Simulation summary

rhombohedral Sb₄As₃ (R-3m), 121Sb nuclear gamma resonance (NGR) spectrum by r2SCAN+rVV10 -> average isomer shift relative to InSb -2.82 mm/s
orthorhombic ScZrRu (Ima2) by r²SCAN -> ε″ (interband, 0.5 eV) 79, ε″ (interband, 0.75 eV) 45, ε″ (interband, 1 eV) 40, ε″ (interband, 1.25 eV) 35, ε″ (interband, 1.5 eV) 28, ε″ (interband, 2 eV) 19
LiCu(SO4)F (C2/c) by r²SCAN -> electron DOS mass m_de 16 m_e, effective DOS N_c (T = 300 K) 1.6e+21 per cm³, energy distance to the next-lowest conduction band with the same spin orientation 0.00 eV, hole effective mass 43 m_e, DOS effective mass m*_DOS (holes) 16 m_e, effective density of states at the valence band edge at room temperature 1.6e+21 per cm³
orthorhombic Y₁₂Ni₅Al (Immm) by r²SCAN -> Y 4d partial density of states at the Fermi level per eV per Y atom 0.93, Ni 3d partial density of states at the Fermi level per eV per Ni atom 0.36, Al 3p partial density of states at the Fermi level per eV per Al atom 0.55
Au2SnSb (P4/mmm) by r²SCAN -> unscreened plasma energy of the conduction electrons 9.49 eV, smallest principal value of unscreened ħω_p 9.23 eV, energy of the lowest plasmon mode 9.95 eV, LSPR quality factor −ε′/ε″ (λ = 633 nm) 0.96, solar absorptance of an opaque sample 15 %, VLT (10 nm film) 14 %
orthorhombic Mn₂Pd₆Cu (Fmmm) by r²SCAN -> average QTAIM charge of Mn 0.90 e, average QTAIM charge of Pd -0.32 e, average QTAIM charge of Cu 0.14 e
Sc2RhPd (Fm-3m) by r²SCAN -> ε″ (interband, 0.5 eV) 77, ε″ (interband, 0.75 eV) 41, ε″ (interband, 1 eV) 15, ε″ (interband, 1.25 eV) 9.1, ε″ (interband, 1.5 eV) 8.6, ε″ (interband, 2 eV) 8.7
rhombohedral NaBa₃NpO₆ (R-3c) by r2SCAN+U -> modulus of the Np atomic spin moment with SO coupling 1.75 Bohr magnetons, net μ_spin (SOC) 1.91 μB per formula unit
Ba5Zn2Sn (I4/mcm) by r²SCAN -> D(E_F) 0.67 per eV per atom
CsKCd2F6 (P4/mmm) by r2SCAN+SOC -> SOC-induced valence-band spin splitting 0.00 meV, VB spin-splitting coefficient α 0.00 eV Å, conduction-electron spin splitting 0.00 meV, spin-splitting coefficient α_CB 0.00 eV Å
PtI2Cl2 (Cmmm) by r2SCAN+rVV10 shifted to the HSE06 gap -> refractive index along the a axis at 589 nm 2.60, index of refraction along b at a wavelength of 589 nm 3.91, c-axis refractive index at 589 nm 4.61
BaCa2Ga2Ge2 (Immm) by r²SCAN -> ε″ (interband, 3 eV) 12, ε″ (interband, 5 eV) 7.4
cubic Sr₈Rh₅ (Pm-3m) by r²SCAN -> colour parameter L* 75, a* coordinate in CIELAB color space 6, CIE b* 7, CIELAB chroma 9
hexagonal Sc₂Co₃Zn (P6₃/mmc) by r²SCAN -> ε″ (interband, 3 eV) 12, ε″ (interband, 5 eV) 6.9
LiAgNp2O2Te2 (P-4m2) by r²SCAN -> mean atoms-in-molecules (AIM) basin volume for Li 3.7 Å^3, mean atoms-in-molecules (AIM) basin volume for Ag 23.4 Å^3, mean atoms-in-molecules (AIM) basin volume for Np 20.5 Å^3, mean atoms-in-molecules (AIM) basin volume for O 12.7 Å^3, mean atoms-in-molecules (AIM) basin volume for Te 37.2 Å^3
tetragonal V₃MoMn₂ (P4/mmm) by r²SCAN -> reflectance dip wavelength 480 nm, reflectance at the dip 53 %
hexagonal Mg₃NiAg₂In₃ (P-62m) by r²SCAN -> per-atom electron population of the occupied In(5p) states 2.8, mean energy of the filled indium 5p states measured from the Fermi level -3.10 eV
Rb2KOBr (P4/mmm) by r2SCAN+rVV10 -> electron DOS mass m_de 0.37 m_e, effective DOS N_c (T = 300 K) 5.7e+18 per cm³, energy distance from the lowest conduction band to the next 1.37 eV, hole effective mass 1.4 m_e, DOS effective mass m*_DOS (holes) 4.1 m_e, effective density of states at the valence band edge at room temperature 2.1e+20 per cm³
LaAgSbH (P4/nmm) by r²SCAN -> mean atomic volume 20.3 Å³ per atom
SrCuSb2 (P4/nmm) by r2SCAN+rVV10 -> magnitude of e²qQ/h at the Cu site 0.293 MHz, max. NQR freq. (Cu) 0.147 MHz
monoclinic Cs₂Cd₂Te₂Se (C2/m) by r2SCAN+SOC -> SOC-induced valence-band spin splitting 0.00 meV, VB spin-splitting coefficient α 0.00 eV Å, conduction-electron spin splitting 0.00 meV, spin-splitting coefficient α_CB 0.00 eV Å
tetragonal TaCo₃In₂ (P4/mmm) by r²SCAN -> product of resistivity and electron mean free path along the least favourable axis 112 ×10⁻¹⁶ Ω m²
FrCuS (Cmcm) by r2SCAN+rVV10 -> average QTAIM charge of Fr 0.80 e, average QTAIM charge of Cu 0.25 e, average QTAIM charge of S -1.05 e
tetragonal VPd₂Pt₉ (P4/mmm) by r²SCAN -> ω_p 4.61 eV, Fermi velocity v_F (rms) 3.06 ×10⁵ m/s, λ × ρ_0 7.90 ×10⁻¹⁶ Ω m², minimum unscreened plasma frequency 3.67 eV, highest plasma frequency ω_p in any direction 5.02 eV, resistivity scaling figure of merit ρλ for the best axis 6.89 ×10⁻¹⁶ Ω m²